{"formula": "Ca2Li4MgN6Si2", "sg": "C2/m", "case": "Mg_Li, at the chemical potential limit most favorable to the defect", "xc": "r²SCAN with HSE06 band edges", "remark": "further charges may be stable", "midgap formation energy [eV]": 0.40}
{"formula": "CuLa3O2S3", "sg": "Pnma", "case": "Co_Cu, at the chemical potential limit most favorable to the defect", "xc": "r²SCAN with HSE06 band edges", "remark": "further charges may be stable", "midgap formation energy [eV]": 0.30}